Calculated properties

hybrid DFT (HSE06) gives monoclinic O2RbSb (C2/c) a calculated electronic band gap of 3.20 eV.
SCAN gives K3Bi3TeS2Se3 (Cm) a calculated electronic band gap of 1.33 eV.